Computed values

Q: What does mBEEF give for the (001) RuRh4 surface in I4/m (7.5 Å film)?
A: The work function φ is 5.14 eV.

Q: What does r2SCAN give for the (001) SnF3 surface in Fm-3m (13.0 Å film)?
A: The theoretical bandgap is 2.96 eV.